Q: What does optB88-vdW//r²SCAN+rVV10 give for benzoic acid adsorbed on bare ruthenium(0001) (1.01 nm² cell) (remark: not checked against measurements)?
A: The molecular adsorption energy, E(surface + molecule) − E(surface) − E(molecule) is -2.57 eV.

Q: What does rev-vdW-DF2//r²SCAN+rVV10 give for RuO4 adsorbed on a full inhibitor layer of 2,2,6,6-tetramethyl-3,5-heptanedione (enol) (bound by Hthd → C11H19O2* + ½ H2; 1.3 per nm²) on bare copper(111) (1.48 nm² cell) (remark: not checked against measurements; the inhibitors move aside, over an unknown barrier)?
A: The molecular adsorption energy, E(surface + molecule) − E(surface) − E(molecule) is -2.99 eV.

Task: estimate the r²SCAN+rVV10 result for phenol adsorbed on amorphous Si3N4 with 4.3 NH2 and 4.3 NH per nm² (1.16 nm² cell) (remark: not checked against measurements; one patch of a glass that a learned potential made; the slab has a lower form).
Answer: molecular adsorption energy, E(surface + molecule) − E(surface) − E(molecule) -1.11 eV

Q: What does HSE06-D3(BJ)//r²SCAN+rVV10 give for tetrakis(tert-butoxo)hafnium adsorbed on a full inhibitor layer of butylphosphonic acid (bound by BuPO3H2 + OH* → PC4H10O3* + H2O; 3.3 per nm²) on a-HfO2 (6.7 OH/nm²) (1.19 nm² cell) (remark: not checked against measurements; crowded by its periodic images; one patch of a glass that a learned potential made)?
A: The molecular adsorption energy, E(surface + molecule) − E(surface) − E(molecule) is -1.01 eV.

Task: estimate the rev-vdW-DF2//r²SCAN+rVV10 result for (cyclopentadienyl)tris(dimethylamido)hafnium adsorbed on a full inhibitor layer of pivalic acid (bound by tBuCOOH + OH* → C5H9O2* + H2O; 2.8 per nm²), less one molecule per cell, on amorphous SiO2 with 4.1 OH per nm² (1.45 nm² cell) (remark: not checked against measurements; one patch of a glass that a learned potential made; the slab has a lower form).
Answer: molecular adsorption energy, E(surface + molecule) − E(surface) − E(molecule) -0.92 eV

Task: estimate the optB88-vdW//r²SCAN+rVV10 result for tetrakis(dimethylamido)zirconium adsorbed on a full inhibitor layer of bis(dimethylamino)dimethylsilane (bound by SiMe2(NMe2)2 → SiC4H12N* + C2H6N*; 1.1 per nm²), less one molecule per cell, on TiN (100), bare (1.78 nm² cell) (remark: not checked against measurements; its electronic state is in doubt).
Answer: molecular adsorption energy, E(surface + molecule) − E(surface) − E(molecule) -3.05 eV

Q: What does rev-vdW-DF2//r²SCAN+rVV10 give for tetrakis(dimethylamido)molybdenum adsorbed on a full inhibitor layer of bis(dimethylamino)dimethylsilane (bound by SiMe2(NMe2)2 → SiC4H12N* + C2H6N*; 1.3 per nm²), less one molecule per cell, on bare W(110) (1.48 nm² cell) (remark: not checked against measurements; the inhibitors move aside, over an unknown barrier)?
A: The molecular adsorption energy, E(surface + molecule) − E(surface) − E(molecule) is -2.70 eV.

Q: What does r²SCAN+rVV10 give for tetrakis(dimethylamido)hafnium adsorbed on a full inhibitor layer of (dimethylamino)trimethylsilane (bound by SiMe3(NMe2) + H* → SiC3H9* + C2H7N; 2.7 per nm²), less one molecule per cell, on amorphous WO3 surface bearing 4.1 OH groups per square nanometer, a model of the native oxide on W metal (1.46 nm² cell) (remark: not checked against measurements; one patch of a glass that a learned potential made)?
A: The molecular adsorption energy, E(surface + molecule) − E(surface) − E(molecule) is -0.77 eV.

Q: What does optB88-vdW//r²SCAN+rVV10 give for MoCl5 adsorbed on a full inhibitor layer of pivalic acid (bound by tBuCOOH + OH* → C5H9O2* + H2O; 3.6 per nm²) on a-Al2O3 (7.2 OH/nm²) (1.11 nm² cell) (remark: not checked against measurements; one patch of a glass that a learned potential made; the slab has a lower form)?
A: The molecular adsorption energy, E(surface + molecule) − E(surface) − E(molecule) is -0.57 eV.

Q: What does rev-vdW-DF2//r²SCAN+rVV10 give for 1-hexyne adsorbed on bare molybdenum(110) (1.12 nm² cell) (remark: this method missed its lab check on desorption)?
A: The molecular adsorption energy, E(surface + molecule) − E(surface) − E(molecule) is -4.26 eV.

Q: What does optB88-vdW//r²SCAN+rVV10 give for tricarbonyl(trimethylenemethane)ruthenium adsorbed on a full inhibitor layer of trimethoxy(propyl)silane (bound by Si(nPr)(OMe)3 + H* → SiC5H13O2* + CH4O; 1.6 per nm²), less one molecule per cell, on amorphous Ta2O5 with 4.7 OH per nm² (1.27 nm² cell) (remark: not checked against measurements; one patch of a glass that a learned potential made; the slab has a lower form)?
A: The molecular adsorption energy, E(surface + molecule) − E(surface) − E(molecule) is -0.82 eV.